C-type yttrium(III) oxide, substitutional Ge on the Y site adjacent to substitutional Ca on the Y site, charge +1, spin 1/2, on the Y site with 6 O at a mean 2.28 Å and the Y site with 6 O at a mean 2.28 Å, about C1 symmetry, nucleus: Ca with 6 O at 2.32 to 2.60 Å, part of the defect, 2.38 Å from the atom with the most spin by HSE06 hybrid DFT => eQV_zz/h for ⁴³Ca -4.34 MHz, ηQ 0.45, spin density integrated over the atom's Voronoi cell -0.004 electrons, spin-up minus spin-down s occupation in the atom's PAW sphere -0.001 electrons, d-projected spin magnetization within the atom's PAW sphere -0.002 electrons
α-Al2O3 [R-3c], Ca on Al's site next to a vacancy of O, charge +2, spin 1/2, about C1 symmetry, nucleus: Ca with 8 O at 2.10 to 2.79 Å, part of the defect, 2.78 Å from the atom with the most spin by DD-PBE0 on HSE06 geometries => eQV_zz/h for ⁴³Ca -7.28 MHz, spin density integrated over the atom's Voronoi cell 0.000 electrons
monoclinic hafnium dioxide [P2_1/c], substitutional Ca on the Hf site adjacent to substitutional C on the O site, charge 0, spin 1, on the O site with 3 Hf at a mean 2.08 Å, about C1 symmetry, nucleus: Ca with 6 O at 2.16 to 2.36 Å and 1 C at 2.42 Å, part of the defect, 2.42 Å from the atom with the most spin by r2SCAN on HSE06 geometries => eQV_zz/h for ⁴³Ca -2.90 MHz, spin density integrated over the atom's Voronoi cell 0.040 electrons
w-aluminum nitride, substitutional Ca on the Al site adjacent to substitutional Ca on the Al site, charge -1, spin 1/2, about Cs symmetry, nucleus: Ca with 4 N at 2.18 to 2.24 Å, part of the defect, 2.21 Å from the atom with the most spin by HSE06 hybrid DFT => eQV_zz/h for ⁴³Ca -3.18 MHz, ηQ 0.77, spin density integrated over the atom's Voronoi cell 0.036 electrons, spin-up minus spin-down s occupation in the atom's PAW sphere 0.003 electrons, p-orbital spin population in the atom's PAW sphere 0.010 electrons, d-projected spin magnetization within the atom's PAW sphere 0.024 electrons
wurtzite gallium(III) nitride, substitutional Fe on the Ga site adjacent to substitutional Ca on the Ga site, charge -1, spin 5/2, about Cs symmetry, nucleus: Ca with 4 N at 2.22 to 2.24 Å, part of the defect, 3.17 Å from the atom with the most spin by r2SCAN on HSE06 geometries => eQV_zz/h for ⁴³Ca -0.44 MHz, spin density integrated over the atom's Voronoi cell 0.014 electrons